First-principles data

monoclinic HfO2 [P21/c], vanadium replacing hafnium, charge 0, spin 1/2, about C1 symmetry by DD-PBE0 on HSE06 geometries -> total net spin on hafnium atoms 0.01 electrons, total net spin on oxygen atoms -0.03 electrons, total net spin on vanadium atoms 1.02 electrons